Calculated properties

Cr at a Σ17(530)[001] STGB of bcc Mo, 0.87 nm² per solute atom by RPBE (remark: only its sign in r2SCAN was checked against measurements) -> Rice-Wang embrittlement energy per solute atom, signed negative for embrittlers and positive for cohesion enhancers, solute at its lowest-energy site on either fracture surface 0.00 eV
ZnO (space group P63mc) doped with 2.6×10²¹ cm⁻³ Ge (6.25% of the Zn sublattice), neutral dopant superlattice, lattice fixed at the undoped r2SCAN value, Cs site, without SOC by HSE06 on r2SCAN geometries (remark: not checked against measurements) -> ΔE on doping of the lowest split VBM level -0.164 eV, spectral weight (SW) of the lowest of the levels split from the top of the valence band 22 %, shift caused by doping in the second lowest of the levels split from the top of the valence band -0.039 eV, spectral weight carried by the second-lowest component of the split valence band maximum 36 %, change on doping of the energy of the third-lowest level split off the valence band edge 0.019 eV, spectral weight of the third-lowest level into which the valence band edge splits 9 %
reaction WOCl4* + Si* → WOCl3* + SiCl* on Si-terminated tetragonal WSi2(112) precovered with 12.1 O per nm², A = 1.24 nm² by RPBE//rev-vdW-DF2 (remark: this method puts whole depositions too far uphill; the surface itself rearranges; it may split as it lands; the layer rearranges into a higher form than its reference, and a lower one may exist; an adsorbed state may be short-lived; may include a further rebuilding of the surface) -> surface reaction energy ΔE, each adsorbate in its own cell 1.53 eV
aqueous conversion of [Mn(C2H3O2)2(H2O)3] (distorted octahedral, sextet, ligand bound by 3 carboxyl O) to [Mn(C2H3O2)2(H2O)2] (octahedral, sextet, ligand bound by 4 carboxyl O), balanced by liquid water; ligand, in any protonation state: acetate by r2SCAN-D4/SMD//B3LYP-D4 with no outer waters (remark: not checked against measurements) -> standard Gibbs energy difference (products − reactants) at 25 °C 4.6 kJ/mol
the reaction CH3OH* → CH3O* + H* on Ru(10-15) precovered with 2.4 Me-amd per nm², 1.69 nm² cell, Me-amd: N,N'-dimethylacetamidinate by RPBE//rev-vdW-DF2 (remark: not checked against measurements) -> surface reaction energy ΔE, each adsorbate in its own cell 0.14 eV
rearranged form of bare monoclinic ZrO2(001), after replacing 11.2 O per nm² by S, cell area 1.07 nm² by r2SCAN+rVV10 (remark: a rebuilt layer, which a real surface needn't reach) -> avg. Bader partial charge, added S on 3 Zr -1.08 e, d(S-Zr), mean for added S bonded to 3 Zr 2.580 angstrom
gas-phase protolysis Ni(EtCp)2 + N2H4 → Ni(NH2NH)(EtCp) + EtCpH, EtCpH: 1-ethylcyclopentadiene by transition-state theory with Eckart tunneling on PW6B95-D3(BJ)//ωB97X-D3(BJ) (remark: the same calculation in ωB97M-V missed its lab check on rates; needs a change of spin, so may be far slower) -> log₁₀ k∞ at 100 °C (triplet PES, k∞ in cm³ molec⁻¹ s⁻¹) -33.5, log₁₀ k∞ at 200 °C (triplet PES, k∞ in cm³ molec⁻¹ s⁻¹) -29.6, log₁₀ k∞ at 300 °C (triplet PES, k∞ in cm³ molec⁻¹ s⁻¹) -26.9, log₁₀ k∞ at 400 °C (triplet PES, k∞ in cm³ molec⁻¹ s⁻¹) -25.1
gas-phase reaction Ga(CH3O)2F + CH3OH → Ga(CH3O)3 + HF by collision-limit rate theory on PBE0-D3(BJ)//ωB97X-D3(BJ) (remark: the same calculation in ωB97M-V missed its lab check on rates; no saddle was found, and the real rate may be far lower) -> log10 of an upper limit on the rate constant (cm³ molecule⁻¹ s⁻¹) at 100 °C in the high-pressure limit -14.2, log10 of an upper limit on the rate constant (cm³ molecule⁻¹ s⁻¹) at 200 °C in the high-pressure limit -13.4, log10 of an upper limit on the rate constant (cm³ molecule⁻¹ s⁻¹) at 300 °C in the high-pressure limit -12.8, log10 of an upper limit on the rate constant (cm³ molecule⁻¹ s⁻¹) at 400 °C in the high-pressure limit -12.4
otherwise saturated Cl/Si(001)-(2×1) surface, reaction F* + H* → HF(g) (recombinative desorption) at the two atoms of one dimer (Si-F and Si-H), simulation cell of area 2.36 nm² by RPBE//r2SCAN+rVV10 (remark: not checked against measurements) -> reaction energy to the separated products 2.66 eV, ΔE_rxn to the adsorbed products, prior to product desorption 2.50 eV, energy of desorption of the volatile reaction product 0.17 eV
outward diffusion of boron at the Si/Ti-terminated C54-TiSi2(131) surface, lattice constants a < b < c, 1.4 B per nm², outward diffusion, most stable site up to 2.15 Å deep to most stable site on the surface by r2SCAN+rVV10 on rescaled rev-vdW-DF2 geometries (remark: not checked against measurements; the saddle leads to a state with a displaced host atom) -> overall classical barrier height (ZPE excluded) 0.84 eV
cubic diamond (C), substitutional Mn atom, net magnetization 1 μB (q = 0), 0 μB (q = -1) by HSE06 -> ΔQ in the one-dimensional configuration coordinate diagram (0/-1) 0.17 amu^½ Å, largest single-atom relaxation between charge states 0 and -1 0.01 angstrom
W(110), with half a layer of O in threefold hollows (2×1), Cl atom (bonded to 3 W of the surface) of reacted SiMe3Cl (split into C3H9Si (on O) and Cl (on W)), coverage 0.88 per nm² by r2SCAN ΔSCF on r2SCAN+rVV10 geometries (remark: its lab check passed, but had no case like this; other products may be lower) -> Cl 2p3/2 core-level binding energy (CLBE, Fermi-level reference, aligned to one measured peak) 199.20 eV